{"formula": "Si₆Ge₃CSn₂", "sg": "P1", "xc": "DFT-PBE", "remark": "doubtful: it includes the strain energy of another functional's geometry", "energy of mixing from Si3Ge2Sn and Si3C2Sn in the Cm structure [meV/atom]": 50.04}
{"formula": "Si₃GeCSn", "sg": "P1", "xc": "DFT-PBE", "remark": "doubtful: it includes the strain energy of another functional's geometry", "energy of mixing from Si3Ge2Sn and Si3C2Sn in the Cm structure [meV/atom]": -3.806}